| Compound | Space group | System | Theory | Remark | Result |
|---|---|---|---|---|---|
| C$_4$H$_{12}$Br$_4$FeP | F$\bar{4}$3m, No. 216 | under biaxial strain of +1% in the (001) plane | LDA | - | highest spin moment of any atom 3.571 μB |
| Hf-Re-Pt compound Hf$_2$RePt | P4/mmm, No. 123 | - | PBEsol+SOC | - | density of states within about 0.2 eV of the Fermi energy 0.503 states/eV per atom; ⟨v$_F$⟩ 4.744 10⁵ m/s |
| HfRh2Al5 | Cm | - | r²SCAN | - | crystallographic density D$_x$ 6.907 g/cc; ⟨d$_{NN}$⟩ 2.559 angstrom; unit-cell edge length a 18.90 angstrom; unit-cell parameter b 3.007 angstrom; c 4.399 angstrom; β (conventional cell) 93.47 deg |
| GaAl7N2As6 | Pm | - | GGA-PBEsol | - | ΔH$_f$ -0.40 eV/atom |
| Mo-Cu compound MoCu$_2$ | I4/mmm, No. 139 | - | LDA | doubtful: it includes the strain energy of another functional's geometry | ΔH$_f$ 0.18 eV/atom |
| Mn-Ni-Pd-Cu compound Mn$_2$Ni$_2$PdCu | I4/mmm, No. 139 | I4/mmm ordering, 67% unlike pairs | r²SCAN | - | V/N 12.8 A^3/atom |
| Mg-Y-Co compound Mg$_3$Y$_4$Co$_2$ | P2/m, No. 10 | -0.75% uniaxial deformation along [100] | PBEsol+DMFT | - | largest lasting magnetic moment of any d shell in the paramagnetic regime 0.205 μB; largest instantaneous d-shell magnetic moment 1.409 μB; quasiparticle mass enhancement factor m*/m$_b$ 1.146 |
| W2RuNi2Si4 | P3m1 | - | r²SCAN | - | computed band gap 0.00 eV |